Si(111) with a full layer of F, one on each top Si atom, etch step (*Si)3SiF + H(g) → (*Si)2SiHF + *Si• (H• breaking the Si-Si back bond), periodic surface cell, 1.15 nm² in area by r²SCAN+rVV10 (remark: its electronic state is in doubt) => length of the newly formed Si-H bond in the product 1.49 Å